Relaxed structures from a DFT study of interstitial H near the interface of SiO2 on Si(110)

They can include metastable forms and reference structures, such as a clean host or a free molecule. Learned potentials proposed many of the starting structures, and made any amorphous part.

A periodic cell (H7O73Si152, charge +1), relaxed in r2SCAN:
232
Lattice="10.8886 0 0 0 11.5491 0 -0.1241 0.8352 31.0585" pbc="T T T"
Si 1.528 4.097 0.547
Si 1.502 0.314 0.613
Si 7.929 2.162 0.621
Si 7.966 6.08 0.645
Si 2.875 6.045 0.681
Si 1.448 7.896 0.668
Si 2.732 9.87 0.704
Si 6.639 0.207 0.815
Si 2.907 2.197 0.768
Si 6.675 4.134 0.846
Si 8.081 9.921 0.809
Si 6.699 8.035 0.874
Si 9.507 2.2 2.427
Si 0.033 4.115 2.438
Si 0.015 0.298 2.49
Si 9.526 6.039 2.45
Si -0.001 7.958 2.543
Si 9.548 9.909 2.623
Si 5.357 0.244 2.749
Si 4.077 6.038 2.698
Si 3.999 9.882 2.692
Si 4.062 2.201 2.783
Si 5.405 4.116 2.78
Si 5.386 7.991 2.782
Si 8.188 2.193 4.445
Si 1.298 0.28 4.502
Si 1.294 4.123 4.474
Si 8.192 6.04 4.457
Si 1.302 7.962 4.525
Si 6.822 0.268 4.569
Si 2.643 2.202 4.612
Si 6.841 4.118 4.595
Si 2.656 6.041 4.555
Si 6.833 7.968 4.603
Si 2.64 9.896 4.577
Si 8.185 9.897 4.556
Si 9.502 2.192 6.414
Si 10.852 4.122 6.423
Si 9.501 6.047 6.426
Si 5.427 0.273 6.472
Si 10.858 0.272 6.451
Si 4.061 2.2 6.489
Si 5.435 4.12 6.486
Si 4.061 6.04 6.457
Si 5.426 7.967 6.492
Si 10.858 7.965 6.467
Si 4.058 9.896 6.468
Si 9.51 9.894 6.489
Si 8.136 2.195 8.348
Si 1.346 0.27 8.373
Si 6.775 0.27 8.398
Si 2.702 2.198 8.404
Si 1.338 4.12 8.352
Si 6.779 4.12 8.408
Si 2.705 6.042 8.383
Si 8.133 6.048 8.357
Si 1.347 7.967 8.385
Si 6.772 7.97 8.42
Si 2.707 9.894 8.401
Si 8.133 9.893 8.398
Si 4.056 2.195 10.328
Si 9.504 2.192 10.271
Si -0.029 4.123 10.275
Si 5.417 4.12 10.328
Si 4.059 6.045 10.312
Si 9.502 6.05 10.278
Si -0.017 7.969 10.313
Si 5.418 7.971 10.349
Si 4.057 9.893 10.338
Si 9.509 9.891 10.308
Si -0.023 11.817 10.297
Si 5.415 11.818 10.321
Si 2.678 2.194 12.235
Si 8.14 2.19 12.196
Si 1.329 4.128 12.204
Si 6.786 4.122 12.239
Si 2.696 6.049 12.228
Si 8.144 6.051 12.206
Si 8.156 9.892 12.233
Si 1.329 11.812 12.234
Si 6.787 11.807 12.231
Si 1.335 7.973 12.256
Si 6.783 7.98 12.275
Si 2.696 9.896 12.268
Si 4.066 2.178 14.131
Si 9.518 2.187 14.099
Si -0.031 4.12 14.125
Si 4.08 6.064 14.135
Si 9.498 6.057 14.127
Si 5.417 11.817 14.147
Si 5.408 4.109 14.154
Si -0.023 7.972 14.193
Si 5.413 7.991 14.21
Si 4.035 9.901 14.221
Si 9.497 9.887 14.169
Si -0.025 11.811 14.163
Si 8.205 2.195 16.03
Si 1.453 4.101 15.957
Si 2.71 6.06 16.032
Si 8.07 6.053 15.996
Si 2.762 2.159 16.073
Si 6.786 4.091 16.058
Si 8.077 9.901 16.053
Si 1.315 11.842 16.11
Si 6.78 11.849 16.061
Si 1.3 7.964 16.16
Si 6.701 7.987 16.194
Si 2.667 9.896 16.176
Si 0.154 4.187 17.846
Si 9.492 5.94 17.82
Si 9.621 2.322 17.933
Si 4.119 2.179 18.013
Si 5.459 4.105 18.01
Si 4.034 5.977 17.961
Si 10.683 7.96 18.014
Si 9.409 9.953 17.958
Si -0.061 11.817 18.042
Si 5.453 11.793 18.002
Si 5.277 7.937 18.157
Si 3.985 9.973 18.16
H 3.226 2.194 19.216
O 8.592 2.757 19.159
O 8.595 5.514 19.154
O 0.975 4.342 19.3
O 3.114 5.917 19.338
O 6.416 11.703 19.344
O 6.362 4.13 19.409
O 8.513 10.056 19.352
O 0.846 11.616 19.411
O 6.072 7.657 19.603
O 3.126 10.288 19.555
Si 7.95 4.137 19.716
Si 1.878 5.348 20.18
Si 7.42 10.825 20.248
Si 0.279 7.939 20.3
Si 1.761 10.668 20.35
O 1.045 6.578 20.809
O 1.056 9.282 20.788
H 9.85 7.948 20.962
Si 6.087 8.18 21.122
O 6.642 9.699 21.12
O 8.264 4.121 21.287
O 8.098 11.861 21.295
O 2.457 4.506 21.464
O 1.966 11.499 21.726
O 4.6 8.218 21.797
O 6.947 7.198 22.113
O 4.971 4.014 22.334
Si 3.409 3.66 22.386
O 3.152 2.097 22.466
Si 8.739 4.613 22.725
Si 7.711 0.825 22.77
O 6.598 2.003 22.75
O 9.179 6.175 22.801
Si 2.079 0.964 22.961
O 10 3.757 23.247
Si 6.116 3.407 23.344
Si 8.084 7.28 23.28
O 0.737 1.742 23.431
Si 4.428 8.352 23.397
O 8.395 8.873 23.447
O 9.038 1.315 23.526
O 7.385 4.357 23.623
O 7.029 11.187 23.594
O 3.161 9.253 23.796
Si 10.214 2.312 23.962
O 2.937 4.13 24.023
O 4.125 6.865 24.024
O 5.791 8.955 24.04
H 2.22 4.781 24.101
Si 7.214 9.723 24.205
O 2.673 11.764 24.265
O 0.754 10.097 24.635
H 0.289 9.263 24.719
O 5.292 3.252 24.757
O 7.82 6.847 24.841
Si 2.354 10.257 24.782
Si 3.957 3.804 25.429
O 10.13 2.548 25.567
Si 3.636 6.744 25.566
O 2.012 6.873 25.624
O 7.58 9.909 25.766
O 10.3 7.165 25.891
O 9.093 4.894 26.118
O 4.037 5.251 26.1
Si 8.813 6.488 26.077
H 6.75 0.717 26.314
O 3.206 2.7 26.274
O 2.838 10.027 26.312
O 4.367 7.884 26.397
Si 9.458 3.444 26.745
Si 0.803 7.018 26.717
Si 6.786 10.888 26.803
O 5.288 10.337 26.95
Si 4.066 9.324 27.099
O 8.11 2.812 27.387
O 8.149 7.054 27.428
O 1.354 1.297 27.559
Si 2.622 2.266 27.738
O 0.853 5.734 27.66
O 1.052 8.29 27.657
O 10.467 3.567 28.006
O 7.482 10.813 28.256
O 9.856 12 28.348
O 2.17 3.63 28.478
O 9.715 9.397 28.476
O 3.749 1.482 28.582
Si 0.778 4.45 28.623
O 3.864 8.93 28.649
O 7.362 4.967 28.673
Si 0.533 12.105 28.747
O 5.906 2.858 28.817
Si 7.434 3.369 28.761
Si 7.414 6.565 28.782
O 5.905 7.164 28.843
Si 0.389 9.164 28.84
O 1.13 10.604 28.892
Si 8.945 10.763 28.894
Si 4.764 8.003 29.645
Si 4.803 2.056 29.679
O 8.286 2.923 30.072
O 8.292 6.983 30.086
O 0.685 1.324 30.162
O 0.557 4.863 30.161
O 0.514 8.485 30.293
O 3.761 6.994 30.417
O 5.543 0.895 30.517
O 8.882 10.834 30.498
H 3.546 10.715 30.617
O 3.985 3.023 30.678
O 5.523 8.996 30.658
H 5.595 5.029 30.767

A periodic cell (H7O73Si152, charge +1), relaxed in r2SCAN:
232
Lattice="10.8886 0 0 0 11.5491 0 -0.1241 0.8352 31.0585" pbc="T T T"
Si 1.523 4.095 0.533
Si 1.502 0.315 0.605
Si 7.926 2.157 0.624
Si 7.96 6.075 0.64
Si 2.864 6.047 0.674
Si 1.432 7.897 0.677
Si 2.722 9.866 0.698
Si 6.634 0.206 0.85
Si 2.909 2.199 0.765
Si 6.67 4.13 0.847
Si 8.073 9.925 0.813
Si 6.694 8.033 0.857
Si 9.505 2.2 2.426
Si 0.031 4.115 2.432
Si 9.522 6.039 2.448
Si 0.016 0.299 2.488
Si -0.004 7.956 2.557
Si 9.549 9.908 2.621
Si 4.069 6.042 2.692
Si 3.992 9.883 2.687
Si 5.342 0.25 2.77
Si 4.048 2.206 2.79
Si 5.395 4.118 2.778
Si 5.381 7.994 2.771
Si 8.183 2.196 4.441
Si 1.293 0.282 4.501
Si 1.287 4.128 4.468
Si 8.186 6.042 4.45
Si 1.3 7.964 4.532
Si 6.818 0.271 4.575
Si 2.632 2.207 4.616
Si 6.835 4.121 4.588
Si 2.653 6.044 4.551
Si 6.829 7.972 4.592
Si 2.635 9.898 4.574
Si 8.18 9.901 4.55
Si 10.851 0.276 6.446
Si 9.497 2.198 6.408
Si 10.845 4.128 6.414
Si 4.058 6.045 6.449
Si 9.494 6.052 6.419
Si 5.422 0.278 6.473
Si 4.058 2.205 6.486
Si 5.43 4.125 6.478
Si 5.422 7.972 6.482
Si 10.851 7.97 6.467
Si 4.055 9.9 6.462
Si 9.504 9.899 6.484
Si 8.131 2.201 8.341
Si 1.333 4.127 8.339
Si 8.127 6.056 8.348
Si 1.341 0.275 8.367
Si 6.772 0.277 8.395
Si 2.695 2.204 8.397
Si 6.775 4.127 8.396
Si 2.701 6.049 8.372
Si 1.343 7.973 8.38
Si 6.767 7.977 8.411
Si 2.703 9.899 8.395
Si 8.128 9.899 8.393
Si 4.057 2.202 10.315
Si 9.5 2.198 10.261
Si -0.037 4.131 10.258
Si 5.412 4.129 10.314
Si 4.054 6.056 10.299
Si 9.498 6.059 10.265
Si -0.02 7.977 10.307
Si 5.417 7.978 10.34
Si 4.054 9.899 10.331
Si 9.505 9.898 10.302
Si -0.028 11.822 10.29
Si 5.411 11.823 10.314
Si 2.664 2.202 12.214
Si 8.138 2.195 12.187
Si 1.322 4.14 12.182
Si 6.789 4.131 12.216
Si 2.691 6.059 12.213
Si 8.145 6.06 12.195
Si 1.327 7.986 12.25
Si 8.155 9.898 12.231
Si 1.323 11.814 12.226
Si 6.785 11.814 12.22
Si 6.782 7.987 12.267
Si 2.695 9.902 12.261
Si 4.08 2.19 14.088
Si 9.517 2.192 14.087
Si -0.032 4.125 14.102
Si 5.408 4.125 14.128
Si 4.079 6.08 14.114
Si 9.503 6.069 14.11
Si 5.407 11.815 14.134
Si -0.022 7.984 14.193
Si 5.419 7.999 14.204
Si 4.029 9.9 14.217
Si 9.485 9.901 14.174
Si -0.026 11.815 14.159
Si 1.444 4.123 15.934
Si 2.728 2.155 16.034
Si 8.216 2.203 16.029
Si 6.814 4.11 16.002
Si 2.71 6.07 16.003
Si 8.087 6.077 15.984
Si 6.776 11.875 16.035
Si 8.079 9.906 16.078
Si 1.305 11.822 16.113
Si 1.291 7.97 16.166
Si 6.699 7.997 16.194
Si 2.672 9.892 16.178
Si 4.343 2.186 17.704
Si 0.16 4.186 17.831
Si 9.498 5.941 17.815
Si 9.63 2.319 17.935
Si 4.009 6.005 17.942
Si 5.496 4.173 17.973
Si 10.687 7.954 18.029
Si 9.414 9.955 17.988
Si 5.475 11.734 18.027
Si -0.05 11.814 18.063
Si 5.293 7.933 18.172
Si 3.968 9.948 18.183
O 8.59 2.757 19.141
O 8.6 5.509 19.137
O 1.004 4.323 19.255
O 3.087 5.942 19.295
O 6.452 11.7 19.334
O 6.375 4.137 19.362
O 8.536 10.067 19.384
O 0.877 11.608 19.408
O 6.07 7.638 19.607
O 3.132 10.279 19.57
Si 7.96 4.136 19.72
H 3.945 2.758 20.177
Si 1.897 5.312 20.187
Si 0.287 7.906 20.324
Si 7.432 10.824 20.289
Si 1.767 10.658 20.386
O 1.044 6.537 20.8
O 1.062 9.259 20.773
H 9.853 7.918 20.971
Si 6.079 8.159 21.14
O 6.621 9.686 21.097
O 8.256 4.112 21.275
O 8.078 11.868 21.329
O 2.525 4.441 21.396
Si 3.666 3.286 21.546
O 1.966 11.48 21.744
O 4.592 8.191 21.795
O 6.959 7.183 22.099
O 5.007 3.945 22.171
O 3.163 2.071 22.465
Si 8.689 4.582 22.745
Si 7.686 0.815 22.827
O 6.58 1.984 22.805
O 9.161 6.14 22.801
Si 2.084 0.982 22.978
Si 6.024 3.408 23.328
O 9.929 3.702 23.252
Si 8.081 7.252 23.293
O 0.691 1.685 23.389
Si 4.411 8.317 23.407
O 8.391 8.847 23.45
O 9.018 1.261 23.589
O 7.31 4.364 23.591
O 6.995 11.139 23.586
H 2.523 4.74 23.704
O 3.179 9.274 23.771
Si 10.207 2.278 23.977
O 4.081 6.842 24.018
O 5.798 8.895 24.027
Si 7.203 9.685 24.214
O 2.543 4.027 24.348
O 2.647 11.76 24.281
O 0.751 10.05 24.614
O 5.172 3.32 24.692
H 0.313 9.206 24.745
Si 2.347 10.243 24.775
O 7.824 6.828 24.853
Si 3.788 3.817 25.371
O 10.138 2.514 25.583
Si 3.631 6.705 25.582
O 2.026 6.967 25.676
O 7.562 9.89 25.774
O 10.299 7.143 25.914
O 9.085 4.863 26.121
O 4.043 5.242 26.125
Si 8.82 6.458 26.084
H 6.726 0.712 26.267
O 2.824 9.991 26.306
O 3.323 2.651 26.37
O 4.407 7.872 26.367
Si 9.467 3.419 26.749
Si 0.808 7.012 26.738
Si 6.762 10.895 26.786
O 5.27 10.337 26.952
Si 4.067 9.294 27.072
O 8.12 2.787 27.402
O 8.149 7.019 27.438
O 1.369 1.28 27.582
O 0.881 5.716 27.668
O 0.997 8.272 27.717
Si 2.65 2.244 27.764
O 10.467 3.557 28.017
O 7.459 10.859 28.244
O 9.851 12.011 28.343
O 2.169 3.593 28.532
O 9.665 9.408 28.508
Si 0.789 4.432 28.621
O 3.861 8.901 28.63
O 3.713 1.435 28.683
O 7.347 4.935 28.704
O 5.918 2.8 28.848
Si 7.434 3.336 28.766
Si 7.41 6.533 28.784
Si 0.527 12.104 28.752
O 5.908 7.141 28.86
Si 0.336 9.162 28.873
O 1.094 10.594 28.934
Si 8.917 10.795 28.888
Si 4.761 7.992 29.631
Si 4.803 2.028 29.714
O 8.289 2.903 30.088
O 8.291 6.959 30.091
O 0.655 1.32 30.179
O 0.547 4.86 30.163
O 0.447 8.497 30.34
O 3.759 6.995 30.428
O 8.847 10.886 30.496
O 5.53 0.869 30.572
O 5.516 8.992 30.649
H 3.542 10.693 30.618
O 4.026 3.028 30.725
H 5.587 5.033 30.774

A periodic cell (H7O73Si152, net moment 1 μB), relaxed in r2SCAN:
232
Lattice="10.8886 0 0 0 11.5491 0 -0.1241 0.8352 31.0585" pbc="T T T"
Si 1.524 4.092 0.538
Si 1.507 0.321 0.61
Si 7.93 2.162 0.627
Si 7.964 6.087 0.637
Si 2.866 6.045 0.673
Si 1.441 7.9 0.661
Si 2.727 9.871 0.697
Si 6.629 0.214 0.832
Si 2.913 2.202 0.772
Si 6.677 4.137 0.844
Si 8.071 9.932 0.802
Si 6.691 8.04 0.854
Si 9.506 2.2 2.431
Si 0.032 4.116 2.435
Si 9.523 6.042 2.446
Si 0.017 0.299 2.488
Si -0.001 7.96 2.542
Si 9.545 9.909 2.615
Si 4.071 6.042 2.692
Si 3.995 9.885 2.687
Si 5.349 0.249 2.763
Si 4.059 2.208 2.79
Si 5.404 4.122 2.778
Si 5.384 7.995 2.77
Si 8.187 2.195 4.446
Si 1.296 0.282 4.501
Si 1.29 4.127 4.472
Si 8.191 6.043 4.453
Si 1.3 7.964 4.524
Si 6.821 0.269 4.573
Si 2.639 2.206 4.616
Si 6.839 4.122 4.593
Si 2.656 6.044 4.553
Si 6.83 7.97 4.594
Si 2.638 9.897 4.575
Si 8.184 9.899 4.551
Si 10.857 0.274 6.45
Si 9.501 2.195 6.414
Si 10.851 4.125 6.422
Si 9.498 6.05 6.424
Si 5.426 0.275 6.475
Si 4.059 2.202 6.49
Si 5.434 4.122 6.485
Si 4.06 6.042 6.455
Si 5.427 7.969 6.487
Si 10.857 7.968 6.466
Si 4.057 9.897 6.465
Si 9.508 9.896 6.486
Si 8.136 2.197 8.348
Si 1.345 0.271 8.372
Si 6.774 0.272 8.399
Si 2.702 2.199 8.404
Si 1.338 4.122 8.351
Si 6.778 4.122 8.406
Si 2.706 6.044 8.381
Si 8.133 6.05 8.355
Si 1.347 7.969 8.383
Si 6.771 7.971 8.417
Si 2.708 9.895 8.4
Si 8.133 9.895 8.396
Si 4.055 2.196 10.327
Si 9.504 2.194 10.27
Si -0.028 4.125 10.275
Si 5.418 4.122 10.327
Si 4.059 6.047 10.311
Si 9.502 6.051 10.275
Si -0.016 7.97 10.312
Si 5.419 7.973 10.347
Si 4.057 9.894 10.338
Si 9.509 9.892 10.306
Si -0.022 11.818 10.297
Si 5.416 11.819 10.322
Si 2.679 2.195 12.234
Si 8.142 2.191 12.196
Si 1.329 4.128 12.205
Si 6.787 4.122 12.239
Si 2.697 6.049 12.227
Si 8.146 6.051 12.203
Si 8.158 9.892 12.233
Si 1.329 11.812 12.234
Si 6.788 11.808 12.231
Si 1.335 7.973 12.255
Si 6.785 7.98 12.273
Si 2.698 9.896 12.269
Si 4.068 2.178 14.129
Si 9.519 2.188 14.099
Si -0.028 4.119 14.127
Si 4.082 6.064 14.132
Si 9.499 6.056 14.123
Si 5.419 11.817 14.147
Si 5.411 4.108 14.154
Si -0.021 7.972 14.192
Si 5.417 7.99 14.209
Si 4.037 9.9 14.222
Si 9.498 9.887 14.169
Si -0.023 11.811 14.165
Si 8.207 2.195 16.031
Si 1.456 4.101 15.96
Si 8.073 6.048 15.989
Si 2.714 6.06 16.028
Si 2.769 2.159 16.071
Si 6.782 4.09 16.062
Si 8.079 9.901 16.053
Si 1.321 11.843 16.11
Si 6.782 11.849 16.059
Si 1.301 7.962 16.158
Si 6.705 7.984 16.192
Si 2.67 9.893 16.178
Si 9.501 5.934 17.811
Si 9.629 2.324 17.934
Si 0.171 4.186 17.861
Si 4.117 2.176 18.017
Si 5.451 4.106 18.018
Si 4.026 5.981 17.967
Si 10.684 7.955 18.01
Si 9.417 9.952 17.957
Si -0.053 11.815 18.046
Si 5.455 11.791 18.002
Si 5.284 7.932 18.159
Si 3.989 9.969 18.166
O 8.583 2.76 19.139
O 8.585 5.515 19.127
H 3.212 2.181 19.206
O 0.997 4.329 19.299
O 3.083 5.949 19.316
O 8.526 10.069 19.347
O 6.429 11.701 19.329
O 6.364 4.133 19.402
O 0.856 11.601 19.406
O 6.091 7.654 19.59
O 3.128 10.281 19.552
Si 7.951 4.141 19.714
Si 1.899 5.326 20.212
Si 0.278 7.915 20.299
Si 7.429 10.832 20.251
Si 1.764 10.655 20.362
O 1.026 6.554 20.797
O 1.058 9.26 20.765
H 9.839 7.94 20.941
Si 6.108 8.17 21.117
O 6.653 9.694 21.1
O 8.293 4.132 21.268
O 8.097 11.872 21.291
O 2.511 4.505 21.45
O 1.954 11.46 21.74
O 4.625 8.203 21.785
O 6.986 7.194 22.088
O 4.972 3.973 22.346
O 3.114 2.094 22.364
Si 3.377 3.682 22.509
Si 8.741 4.599 22.727
Si 7.717 0.822 22.782
O 6.636 2.014 22.78
O 9.201 6.16 22.806
Si 2.099 0.977 22.944
O 9.976 3.708 23.236
Si 8.106 7.268 23.276
O 0.732 1.696 23.436
Si 6.102 3.411 23.378
Si 4.444 8.329 23.391
O 8.418 8.863 23.439
O 9.059 1.252 23.542
O 7.382 4.378 23.603
O 7.021 11.163 23.566
O 3.198 9.268 23.759
Si 10.221 2.279 23.963
O 2.964 4.054 24.041
O 4.124 6.856 24.004
O 5.818 8.923 24.028
Si 7.229 9.709 24.192
O 2.705 11.771 24.247
H 0.358 9.229 24.637
O 0.788 10.086 24.612
O 5.36 3.264 24.821
O 7.83 6.85 24.838
Si 2.389 10.262 24.752
H 0.839 4.597 25.2
Si 3.913 3.793 25.338
Si 3.622 6.692 25.54
O 10.102 2.511 25.571
O 2.019 6.957 25.649
O 7.597 9.92 25.753
O 10.297 7.152 25.911
O 9.065 4.879 26.119
O 4.016 5.225 26.098
Si 8.814 6.476 26.073
H 6.689 0.711 26.267
O 3.271 2.675 26.294
O 2.869 10.015 26.285
O 4.387 7.842 26.368
Si 9.463 3.435 26.736
Si 0.813 7.037 26.722
Si 6.777 10.892 26.776
O 5.311 10.281 26.967
Si 4.078 9.273 27.062
O 8.13 2.797 27.411
O 8.143 7.041 27.427
O 1.373 1.31 27.57
Si 2.652 2.28 27.721
O 0.877 5.788 27.717
O 1.018 8.326 27.661
O 10.485 3.588 27.986
O 7.484 10.879 28.23
O 9.867 12.034 28.35
O 2.184 3.635 28.484
O 9.691 9.43 28.496
O 3.738 1.482 28.622
Si 0.798 4.461 28.61
O 3.854 8.892 28.623
O 7.381 4.954 28.71
Si 0.545 12.129 28.748
Si 7.451 3.355 28.772
Si 7.419 6.553 28.78
Si 0.366 9.186 28.845
O 5.927 2.843 28.853
O 5.91 7.142 28.859
O 1.118 10.621 28.923
Si 8.936 10.812 28.883
Si 4.758 7.99 29.627
Si 4.803 2.055 29.693
O 8.303 2.911 30.092
O 8.297 6.988 30.086
O 0.68 1.343 30.173
O 0.554 4.839 30.165
O 0.487 8.501 30.302
O 3.762 6.989 30.425
O 5.526 0.89 30.548
O 8.856 10.889 30.491
O 5.512 8.993 30.644
H 3.546 10.708 30.615
O 4.007 3.035 30.705
H 5.592 5.031 30.772

A periodic cell (H7O73Si152, net moment 1 μB), relaxed in r2SCAN:
232
Lattice="10.8886 0 0 0 11.5491 0 -0.1241 0.8352 31.0585" pbc="T T T"
Si 1.522 4.102 0.534
Si 1.473 0.304 0.637
Si 7.9 2.137 0.646
Si 2.847 6.053 0.71
Si 7.941 6.054 0.651
Si 1.406 7.892 0.739
Si 2.699 9.856 0.737
Si 6.605 0.182 0.845
Si 2.885 2.181 0.761
Si 8.057 9.909 0.84
Si 6.643 4.111 0.859
Si 6.687 8.016 0.889
Si 9.479 2.182 2.443
Si 0.013 4.093 2.428
Si 10.877 0.281 2.51
Si 9.499 6.014 2.457
Si 10.851 7.936 2.596
Si 9.524 9.893 2.646
Si 4.058 6.026 2.714
Si 3.976 9.866 2.714
Si 5.322 0.233 2.771
Si 4.025 2.19 2.786
Si 5.377 4.098 2.795
Si 5.367 7.977 2.793
Si 1.277 0.265 4.515
Si 8.164 2.179 4.46
Si 1.27 4.108 4.47
Si 8.166 6.02 4.465
Si 6.797 0.257 4.582
Si 2.616 2.188 4.621
Si 6.816 4.102 4.606
Si 2.634 6.023 4.569
Si 1.281 7.944 4.556
Si 6.814 7.953 4.612
Si 2.614 9.877 4.596
Si 8.157 9.884 4.573
Si 9.486 2.185 6.422
Si 10.834 4.112 6.424
Si 9.481 6.037 6.429
Si 5.408 0.266 6.486
Si 10.839 0.262 6.463
Si 4.044 2.196 6.493
Si 5.417 4.112 6.498
Si 4.046 6.034 6.465
Si 5.41 7.958 6.501
Si 10.836 7.953 6.489
Si 4.044 9.89 6.478
Si 9.492 9.887 6.5
Si 1.328 4.123 8.345
Si 1.336 0.271 8.375
Si 6.765 0.273 8.402
Si 2.688 2.198 8.406
Si 8.123 2.194 8.355
Si 6.768 4.121 8.409
Si 2.692 6.042 8.389
Si 8.119 6.046 8.361
Si 1.338 7.97 8.394
Si 6.763 7.973 8.421
Si 2.696 9.894 8.411
Si 8.121 9.895 8.41
Si -0.026 0.276 10.3
Si 5.41 0.278 10.324
Si 4.052 2.205 10.321
Si 9.503 2.202 10.266
Si -0.035 4.13 10.268
Si 5.41 4.127 10.327
Si 4.057 6.056 10.309
Si 9.501 6.061 10.27
Si -0.022 7.978 10.319
Si 5.413 7.979 10.347
Si 4.057 9.903 10.336
Si 9.51 9.902 10.307
Si 2.679 2.212 12.228
Si 8.143 2.206 12.191
Si 1.33 4.147 12.189
Si 6.792 4.141 12.227
Si 2.696 6.064 12.225
Si 8.147 6.067 12.198
Si 1.336 7.991 12.25
Si 8.159 9.909 12.232
Si 1.332 11.831 12.229
Si 6.792 11.827 12.225
Si 6.789 7.999 12.259
Si 2.696 9.911 12.265
Si 4.081 2.208 14.113
Si 9.528 2.211 14.089
Si -0.024 4.144 14.11
Si 5.419 4.137 14.139
Si 4.091 6.091 14.122
Si 9.507 6.081 14.112
Si 5.423 11.842 14.14
Si -0.019 7.997 14.185
Si 5.42 8.017 14.187
Si 4.046 9.927 14.211
Si 9.504 9.914 14.168
Si -0.015 11.834 14.162
Si 1.47 4.132 15.931
Si 8.212 2.216 16.018
Si 6.794 4.116 16.041
Si 2.726 6.092 16.022
Si 8.077 6.076 15.979
Si 2.783 2.193 16.053
Si 1.314 7.995 16.144
Si 8.08 9.931 16.052
Si 1.347 11.874 16.093
Si 6.777 11.875 16.057
Si 6.711 8.012 16.162
Si 2.688 9.921 16.17
Si 0.169 4.21 17.815
Si 9.501 5.957 17.797
Si 9.641 2.345 17.907
Si 9.434 10 17.94
Si 4.119 2.208 18.002
Si 5.462 4.128 17.988
Si 4.039 6 17.958
Si 10.684 7.986 17.984
Si -0.026 11.845 18.018
Si 5.451 11.819 18.005
Si 5.301 7.955 18.119
Si 3.996 9.982 18.162
O 8.611 2.768 19.139
O 8.621 5.524 19.143
H 3.216 2.227 19.196
O 0.991 4.351 19.263
O 3.118 5.943 19.333
O 6.431 11.745 19.342
O 6.377 4.151 19.377
O 8.594 10.179 19.366
O 0.847 11.604 19.415
O 6.171 7.687 19.531
O 3.109 10.245 19.562
Si 7.961 4.148 19.688
Si 1.896 5.33 20.176
Si 7.458 10.901 20.244
Si 0.267 7.906 20.26
Si 1.74 10.63 20.342
O 1.041 6.564 20.786
O 1.022 9.251 20.812
H 9.832 7.909 20.919
Si 6.221 8.19 21.048
O 6.726 9.721 21.087
O 8.243 4.119 21.263
O 8.059 11.94 21.34
O 2.455 4.472 21.428
O 4.755 8.189 21.77
O 1.911 11.4 21.766
O 7.116 7.223 22.016
O 3.044 2.059 22.406
O 4.899 3.941 22.358
Si 3.302 3.658 22.494
Si 8.686 4.588 22.712
Si 7.643 0.808 22.839
O 9.239 6.118 22.813
Si 1.976 0.969 22.916
O 6.538 1.978 22.907
Si 8.184 7.27 23.245
O 0.594 1.674 23.345
O 9.885 3.68 23.262
Si 6.033 3.423 23.406
Si 4.63 8.37 23.36
O 8.569 8.852 23.448
O 7.312 4.398 23.582
H 0.775 9.304 23.62
O 6.99 11.08 23.565
O 8.952 1.226 23.672
O 3.643 9.578 23.732
Si 10.136 2.267 23.988
O 2.858 4.053 24.019
O 4.009 6.978 23.97
O 6.036 8.725 24.067
Si 7.359 9.663 24.206
O 2.415 11.767 24.302
O 1.19 9.296 24.493
Si 2.56 10.236 24.714
O 7.849 6.84 24.8
O 5.278 3.362 24.856
H 1.598 7.962 24.962
Si 3.791 3.8 25.324
Si 3.591 6.739 25.502
O 1.897 7.129 25.55
O 10.138 2.52 25.596
O 7.719 9.927 25.758
O 10.238 7.112 25.995
O 9.022 4.847 26.115
O 3.801 5.264 26.064
Si 8.742 6.436 26.084
O 3.186 2.671 26.282
O 2.866 10.001 26.28
H 6.75 12.248 26.253
O 4.316 7.831 26.394
Si 9.454 3.421 26.758
Si 0.72 7.015 26.807
O 5.351 10.25 26.817
Si 6.832 10.877 26.752
Si 4.106 9.296 27.077
O 8.138 2.764 27.433
O 8.044 7.009 27.412
O 1.068 5.662 27.544
O 1.348 1.256 27.581
Si 2.635 2.214 27.729
O 0.997 8.239 27.776
O 10.483 3.63 27.992
O 7.455 10.832 28.236
O 9.842 11.984 28.35
O 2.189 3.551 28.527
O 9.663 9.389 28.515
O 3.756 1.414 28.575
Si 0.847 4.438 28.599
O 3.902 8.962 28.63
O 7.322 4.92 28.68
O 5.913 2.785 28.84
Si 7.428 3.323 28.789
Si 7.354 6.517 28.793
Si 0.515 12.088 28.771
O 5.847 7.117 28.857
Si 0.322 9.157 28.929
O 1.095 10.577 28.925
Si 8.905 10.773 28.91
Si 4.792 1.994 29.688
Si 4.744 8.004 29.659
O 8.285 2.905 30.103
O 0.604 4.941 30.103
O 8.249 6.951 30.077
O 0.647 1.305 30.183
O 3.696 7.039 30.416
O 0.425 8.494 30.38
O 5.52 0.835 30.539
O 8.829 10.859 30.506
H 3.497 10.674 30.636
O 3.97 2.968 30.676
O 5.529 8.987 30.654
H 5.563 5.006 30.778
